| Crystal | System | Method | Result |
|---|---|---|---|
| gaseous GaBr3(C2H4)⁻ | doublet, anion of: tribromo(ethylene)gallium | ωB97X-D3(BJ) | distance from central Ga to ligand Br 2.365 Å; shortest central atom–ligand distance d(Ga–C) 2.011 Å; max. central atom-ligand distance d(Ga-C) 2.863 Å; Br–Ga–Br angle 108 degrees; smallest Br-Ga-C2H4 angle 102 degrees; largest Br-Ga-C2H4 angle 127 degrees |
| gaseous GaBr3(PMe3)⁺ | doublet, cation of: tribromo(trimethylphosphine)gallium | ωB97X-D3(BJ) | distance from central Ga to ligand Br 2.258 Å; Ga–P distance 2.752 Å; Br–Ga–Br angle 120 degrees; Br-Ga-P bond angle (min.) 88 degrees; max. bond angle Br-Ga-P 89 degrees |
| gaseous GaBr3(NCMe) | NCMe: acetonitrile | PBE0-D3(BJ) | r(Ga-Br) between the central atom and the ligand 2.289 Å; r(Ga-N) between the central atom and the ligand 2.071 Å; partial charge on the central Ga from IAO population analysis 0.60 e; QTAIM charge on the central Ga 1.52 e |
| gaseous GaBr3(C2H4) | name: tribromo(ethylene)gallium | ωB97X-D3(BJ) | distance from central Ga to ligand Br 2.280 Å; distance from central Ga to ligand C 2.586 Å; smallest Br–Ga–Br valence angle 117 degrees; θ_max(Br–Ga–Br) 118 degrees; smallest Br-Ga-C2H4 angle 96 degrees; largest Br-Ga-C2H4 angle 102 degrees |
| gaseous GaBr3(CO) | name: tribromo(carbonyl)gallium | ωB97X-D3(BJ) | distance from central Ga to ligand Br 2.272 Å; Ga–C distance 2.342 Å; Br–Ga–Br angle 119 degrees; Br-Ga-C bond angle (min.) 96 degrees; max. bond angle Br-Ga-C 97 degrees |
| gaseous GaBr3⁻ | doublet, anion of: gallium tribromide | ωB97X-D3(BJ) | distance from central Ga to ligand Br 2.402 Å; Br–Ga–Br angle 108 degrees |
| gaseous GaBr3(NH3) | - | PBE0-D3(BJ) | r(Ga-Br) between the central atom and the ligand 2.296 Å; r(Ga-N) between the central atom and the ligand 2.066 Å; partial charge on the central Ga from IAO population analysis 0.60 e; QTAIM charge on the central Ga 1.49 e |
| gaseous [GaBr]2 | - | PBE0-D3(BJ) | r(Ga-Br) between the central atom and the ligand 2.663 Å; partial charge on the central Ga from IAO population analysis 0.28 e; QTAIM charge on the central Ga 0.65 e; d(M···M), M = central atom 3.783 Å |